formula	space group	method	result
GaTh₂	I4/mcm, #140	r2SCAN	σ_abs/V for a small spherical nanoparticle in water at λ = 400–700 nm 11 μm²/μm³; σ_abs/V for a small spherical nanoparticle in water at λ = 700–1350 nm 2.8 μm²/μm³
Nb₄ScS₈	P6₃/mmc, #194	r2SCAN	average interband ε₂ between 800 and 2500 nm 1.9
InRbFr₂I₆	Fm3̄m, #225	r2SCAN+rVV10	average Fr Bader charge 0.87 e; average Rb Bader charge 0.79 e; average In Bader charge 1.28 e; average I Bader charge -0.64 e
Sr2Mg3Ga	R-3m	r2SCAN	imaginary part of the dielectric constant due to interband transitions at 3 eV 6.2; imaginary part of the dielectric constant due to interband transitions at 5 eV 2.5
rhodium(III) sulfide	R3̄c, #167	r2SCAN shifted to the HSE06 gap	long-wavelength refractive index 4.13; electronic contribution to the dielectric constant 17.0; RI at 589 nm 5.29; optical anisotropy Δn in the long-wavelength limit 0.053; birefringence at 589 nm 0.587; lowest photon energy with direct absorption coefficient α_dir ≥ 1 μm⁻¹ 1.44 eV
Au₄Mg₄Ba₃	I4̄3m, #217	r2SCAN	nearest-neighbour bond length d(Mg–Au) 2.70 Å; nearest-neighbour bond length d(Ba–Au) 3.50 Å
NpRb₂CsF₆	C2/m, #12	r2SCAN	μ_0M_s 0.19 T
Tl2MnGeBr6	R-3	r2SCAN+U+rVV10	electron effective mass m* 0.55 m0
AlPd₃Ca	Cm, #8	r2SCAN	average Ca Bader charge 1.39 e; average Pd Bader charge -1.05 e; average Al Bader charge 1.76 e
Rh₂Ni₈Ge	C2/m, #12	HSE06	calculated energy gap 0.00 eV
Rh8SnGe2	Immm	r2SCAN	hyperbolic spectral bandwidth Δ(ħω) 0.00 eV; average interband ε₂ between 800 and 2500 nm 60
PuK₂RbF₆	P2₁/c, #14	r2SCAN+U	energy above the convex hull 44 meV per atom; mass density 4.22 g/cm³